## Ta2NbSb (Ama2)
DFT (PBEsol) results
lowest zone-center optical phonon frequency (negative if imaginary): 93.28 cm⁻¹
electron-phonon interaction constant lambda: 0.302
electron mean free path (EMFP) at 300 K: 6.217 nm

## rhombohedral Cd2HgBe2Te5 (R3m)
SevenNet-0+D3(BJ) (machine-learned potential) results
lowest zone-center optical phonon frequency (negative if imaginary): 11.48 cm⁻¹

## Hg3STe2 (Cmc21)
DFT (r2SCAN) results
lowest zone-center optical phonon frequency (negative if imaginary): 17.66 cm⁻¹
average lattice thermal conductivity at 300 K: 0.394 W/(m·K)
direction-averaged lattice contribution to the thermal conductivity at 300 K with every element isotopically pure: 0.394 W/(m·K)

## orthorhombic Cs3Au2Br (Immm)
MACE-MPA-0+D3(BJ) (machine-learned potential) results
lowest zone-center optical phonon frequency (negative if imaginary): 21.00 cm⁻¹

## rhombohedral Ca2Co3Au (R-3m), +2% biaxial strain in the (10-10) plane
DFT (PBEsol) results
lowest zone-center optical phonon frequency (negative if imaginary): 101.0 cm⁻¹

## monoclinic InGa3AsSb3 (Cm), at 3 GPa
DFT (PBEsol) results
lowest zone-center optical phonon frequency (negative if imaginary): 39.60 cm⁻¹

## HfIr (Pmma)
hybrid DFT (HSE06) results
lowest zone-center optical phonon frequency (negative if imaginary): 55.61 cm⁻¹

## monoclinic Au3Sn6BiSb2 (C2/m), -1.5% uniaxial strain along [001]
DFT (r2SCAN) results
lowest zone-center optical phonon frequency (negative if imaginary): 41.31 cm⁻¹

## orthorhombic BeCdSeTe (Pmm2), +1% biaxial strain in the (100) plane
hybrid DFT (HSE06) results
lowest zone-center optical phonon frequency (negative if imaginary): 69.16 cm⁻¹

## rhombohedral KAgF6 (R-3m), at 1.5 GPa
DFT (LDA) results
lowest zone-center optical phonon frequency (negative if imaginary): -67.79 cm⁻¹
mean clamped-ion dielectric constant: 3.520
directionally averaged long-wavelength refractive index: 1.876

## tetragonal Sc3Ru2Cd (P4/mmm)
PET-OMAD-S (machine-learned potential) results
lowest zone-center optical phonon frequency (negative if imaginary): 81.19 cm⁻¹

## LaBiO2Cl2 (P4mm)
DFT (r2SCAN) results
lowest zone-center optical phonon frequency (negative if imaginary): 65.04 cm⁻¹
average lattice thermal conductivity at 300 K: 2.858 W/(m·K)
lattice contribution to the thermal conductivity normal to the c axis at 300 K: 3.718 W/(m·K)
c-axis phonon thermal conductivity κph at T = 300 K: 1.138 W/(m·K)
direction-averaged lattice contribution to the thermal conductivity at 300 K with every element isotopically pure: 2.882 W/(m·K)